Simulation summary

At the r²SCAN+rVV10 level, one Cu atom on free-standing pristine monolayer 1H-MoTe2 (where it lands, in a periodic sheet of 63 atoms) shows a HOMO energy referenced to vacuum at the atom-bearing face of -4.10 eV and an E_LUMO vs. vacuum level on the side with the atom of -3.83 eV.

According to HSE06+rVV10 on r²SCAN+rVV10 geometries, one Rh atom on unsupported monolayer h-BN with a di-vacancy defect (adatom at its adsorption site, supercell with 70 sheet atoms) has a HOMO energy referenced to vacuum at the atom-bearing face of -5.51 eV and an E_LUMO vs. vacuum level on the side with the atom of -3.66 eV.

At the HSE06+rVV10 on r²SCAN+rVV10 geometries level, one Cd atom on a free-standing pristine HfSe2 monolayer with the octahedral 1T structure (adatom at its adsorption site, supercell with 48 sheet atoms) shows a HOMO energy referenced to vacuum at the atom-bearing face of -5.64 eV and an E_LUMO vs. vacuum level on the side with the atom of -4.80 eV.

According to r²SCAN+rVV10, one Na atom on free-standing monolayer 1H-MoS2 with a 21.8° tilt boundary of pentagons and heptagons, with S-S bonds (where it lands, in a periodic sheet of 120 atoms) (remark: the cell has a second, opposite boundary; the spin state depends on the k-mesh) has a HOMO energy referenced to vacuum at the atom-bearing face of -5.06 eV and an E_LUMO vs. vacuum level on the side with the atom of -4.99 eV.

According to r²SCAN+rVV10, Ti (single atom) / free-standing pristine 1L 1H-MoS2 (adatom at its adsorption site, supercell with 81 sheet atoms) has a HOMO energy referenced to vacuum at the atom-bearing face of -4.18 eV and an E_LUMO vs. vacuum level on the side with the atom of -3.89 eV.

According to r²SCAN+rVV10, Au adatom on free-standing h-BN monolayer with one 90°-rotated bond (Stone-Wales defect) (adsorbed from above, 72-atom sheet supercell) (remark: the atom heals the defect) has a HOMO energy referenced to vacuum at the atom-bearing face of -4.86 eV and an E_LUMO vs. vacuum level on the side with the atom of -3.57 eV.

At the r²SCAN+rVV10 level, Cr (single atom) / free-standing pristine 1L 1H-MoSe2 (adatom at its adsorption site, supercell with 81 sheet atoms) shows a HOMO energy referenced to vacuum at the atom-bearing face of -4.25 eV and an E_LUMO vs. vacuum level on the side with the atom of -3.93 eV.

According to HSE06+rVV10 on r²SCAN+rVV10 geometries, one Ni atom on free-standing monolayer 1H-MoSe2 with one Mo vacancy (where it lands, in a periodic sheet of 80 atoms) has a HOMO energy referenced to vacuum at the atom-bearing face of -5.52 eV and an E_LUMO vs. vacuum level on the side with the atom of -4.48 eV.

According to HSE06+rVV10 on r²SCAN+rVV10 geometries, one Zr atom on a free-standing pristine PtS2 monolayer with the octahedral 1T structure (adatom at its adsorption site, supercell with 48 sheet atoms) has a HOMO energy referenced to vacuum at the atom-bearing face of -5.62 eV and an E_LUMO vs. vacuum level on the side with the atom of -4.40 eV.

At the HSE06+rVV10 on r²SCAN+rVV10 geometries level, one Ni atom adsorbed on 6% biaxially tensile-strained free-standing pristine monolayer 1H-MoS2 (adatom at its adsorption site, supercell with 81 sheet atoms) shows a HOMO energy referenced to vacuum at the atom-bearing face of -6.06 eV and an E_LUMO vs. vacuum level on the side with the atom of -5.17 eV.

According to HSE06+rVV10 on r²SCAN+rVV10 geometries, one In atom on free-standing monolayer h-BN with a four-atom hole (one N and its three neighbours) whose 6 rim atoms are replaced by O (where it lands, in a periodic sheet of 68 atoms) has a HOMO energy referenced to vacuum at the atom-bearing face of -2.64 eV and an E_LUMO vs. vacuum level on the side with the atom of -1.67 eV.

At the HSE06+rVV10 on r²SCAN+rVV10 geometries level, free-standing monolayer 1H-WS2 with two neighbouring S vacancies in the upper face (in a periodic sheet of 79 atoms) shows a highest filled level relative to the vacuum (upper face) of -6.15 eV and a lowest empty level relative to the vacuum (upper face) of -4.44 eV.

According to r²SCAN+rVV10, one Zn atom on unsupported monolayer h-BN with one missing N atom (adsorbed from above, 71-atom sheet supercell) has a HOMO energy referenced to vacuum at the atom-bearing face of -3.91 eV and an E_LUMO vs. vacuum level on the side with the atom of -2.56 eV.

According to r²SCAN+rVV10, one Ga atom on free-standing pristine monolayer 1T-SnS2 (where it lands, in a periodic sheet of 48 atoms) (remark: the spin state depends on the k-mesh) has a HOMO energy referenced to vacuum at the atom-bearing face of -5.12 eV and an E_LUMO vs. vacuum level on the side with the atom of -5.01 eV.

According to HSE06+rVV10 on r²SCAN+rVV10 geometries, one Sr atom on unsupported monolayer h-BN with one missing B atom (adatom at its adsorption site, supercell with 71 sheet atoms) has a HOMO energy referenced to vacuum at the atom-bearing face of -4.65 eV and an E_LUMO vs. vacuum level on the side with the atom of -3.34 eV.

At the r²SCAN+rVV10 level, single Cr atom on free-standing ML 1H-WS2 with a pair of nearest-neighbour vacant S columns (adatom at its adsorption site, supercell with 77 sheet atoms) shows a HOMO energy referenced to vacuum at the atom-bearing face of -5.45 eV and an E_LUMO vs. vacuum level on the side with the atom of -4.61 eV.